DFT results

Heusler Co2MnGa in Fm-3m, uniaxial strain ∥ [110]: -1.6% / PBEsol+DMFT / largest lasting moment of a d shell in the paramagnet 3.207 μB / largest instantaneous moment of a d shell 3.436 μB
TiTa2GeC4 in R3m / PBEsol+DMFT / largest lasting moment of a d shell in the paramagnet 0.000 μB / largest instantaneous moment of a d shell 1.485 μB / mass enhancement of the quasiparticles 1.026
Co-Ni-Cu compound CoNi5Cu4 in P4/mmm / PBEsol+DMFT / largest lasting moment of a d shell in the paramagnet 1.049 μB / largest instantaneous moment of a d shell 1.661 μB / mass enhancement of the quasiparticles 2.248
Mn-Pd-Ag compound MnPd3Ag4 in Immm / PBEsol+DMFT / largest lasting moment of a d shell in the paramagnet 4.148 μB / largest instantaneous moment of a d shell 4.215 μB
Ti-Co-Pt-Al compound TiCoPtAl in F-43m, uniaxial [001] strain of +2.4%, laterally clamped / PBEsol+DMFT / largest lasting moment of a d shell in the paramagnet 1.196 μB / largest instantaneous moment of a d shell 1.641 μB
Mn3Co4Pd in P-4m2 / PBEsol+DMFT / largest lasting moment of a d shell in the paramagnet 3.678 μB / largest instantaneous moment of a d shell 3.809 μB
RbCrS2O8 in P-3 / PBEsol+DMFT / largest lasting moment of a d shell in the paramagnet 2.945 μB / largest instantaneous moment of a d shell 3.076 μB
zirconium cobalt silicide (Zr2CoSi2) in Immm / PBEsol+DMFT / largest lasting moment of a d shell in the paramagnet 0.166 μB / largest instantaneous moment of a d shell 1.411 μB / mass enhancement of the quasiparticles 1.170
Ti2Si2O7 in C2/m / PBEsol+DMFT / largest lasting moment of a d shell in the paramagnet 0.955 μB / largest instantaneous moment of a d shell 1.308 μB
manganese iron germanide (MnFe3Ge4) in R3, using the MnFe3Si4 cell parameters / PBEsol+DMFT / largest lasting moment of a d shell in the paramagnet 0.641 μB / largest instantaneous moment of a d shell 1.925 μB / mass enhancement of the quasiparticles 1.557
Mn-Fe-Zn compound Mn3FeZn12 in Im-3m / PBEsol+DMFT / largest lasting moment of a d shell in the paramagnet 2.204 μB / largest instantaneous moment of a d shell 2.691 μB
Cr-Ni-Au compound Cr2NiAu in P4/mmm / PBEsol+DMFT / largest lasting moment of a d shell in the paramagnet 2.678 μB / largest instantaneous moment of a d shell 3.204 μB
CrSn2 in P6222, -1.5% biaxial strain in the (0001) plane / PBEsol+DMFT / largest lasting moment of a d shell in the paramagnet 3.034 μB / largest instantaneous moment of a d shell 3.425 μB
Co-Ni-Sn compound CoNi2Sn in P4/mmm / PBEsol+DMFT / largest lasting moment of a d shell in the paramagnet 0.664 μB / largest instantaneous moment of a d shell 1.489 μB / mass enhancement of the quasiparticles 1.951
ordered TiW0.5Mo0.5Co4 in P3m1 / PBEsol+DMFT / largest lasting moment of a d shell in the paramagnet 0.402 μB / largest instantaneous moment of a d shell 1.793 μB / mass enhancement of the quasiparticles 1.510
Mg2Sc2Co in I4/mmm, at 2 GPa / PBEsol+DMFT / largest lasting moment of a d shell in the paramagnet 0.386 μB / largest instantaneous moment of a d shell 1.448 μB / mass enhancement of the quasiparticles 1.361
Ho-Mn compound HoMn2 in Fd-3m / PBEsol+DMFT / largest lasting moment of a d shell in the paramagnet 1.119 μB / largest instantaneous moment of a d shell 2.360 μB / mass enhancement of the quasiparticles 2.332
ZrRuCoAl in F-43m / PBEsol+DMFT / largest lasting moment of a d shell in the paramagnet 0.081 μB / largest instantaneous moment of a d shell 1.414 μB / mass enhancement of the quasiparticles 1.254
vanadium palladium nitride (VPdN2) in I-42d, using the MnPdN2 cell parameters / PBEsol+DMFT / largest lasting moment of a d shell in the paramagnet 0.141 μB / largest instantaneous moment of a d shell 1.563 μB / mass enhancement of the quasiparticles 1.191
Gd2CuO4 in I4/mmm, at 2 GPa / PBEsol+DMFT / largest lasting moment of a d shell in the paramagnet 0.203 μB / largest instantaneous moment of a d shell 0.783 μB / mass enhancement of the quasiparticles 1.877
iron cobalt palladium boride (Fe4Co3PdB4) in Amm2, under +5.4% shear between [100] and [010] / PBEsol+DMFT / largest lasting moment of a d shell in the paramagnet 1.042 μB / largest instantaneous moment of a d shell 1.999 μB / mass enhancement of the quasiparticles 2.068
Tl2MnFCl3 in Immm / PBEsol+DMFT (remark: not the ground state) / largest lasting moment of a d shell in the paramagnet 4.881 μB / largest instantaneous moment of a d shell 4.893 μB
BaRhBiO6 in P-31c / PBEsol+DMFT / largest lasting moment of a d shell in the paramagnet 1.272 μB / largest instantaneous moment of a d shell 1.834 μB
Ru-Cu-Zn compound RuCuZn2 in Fm-3m / PBEsol+DMFT / largest lasting moment of a d shell in the paramagnet 0.086 μB / largest instantaneous moment of a d shell 1.311 μB / mass enhancement of the quasiparticles 1.152